DFT results

Compound; Space group; Case; measured; Method; Theoretical smallest valence-to-conduction band gap at the same k-point [eV]
WO3; Pbcm; +1.5% uniaxial strain along [100], other dimensions held; unstrained WO3 (P21/c): smallest direct gap = 3.5 eV (direct optical gap, photoelectrochemical); r2SCAN meta-GGA; 1.687
HgIn2Se2Te2; C2; -; -; GW (G₀W₀@HSE06); 1.454
AgC2Na; P4/mmm; -; -; PBEsol+D3; 1.502
Cs2InScTe4; C2; -; -; DD-RSH-CAM; 3.372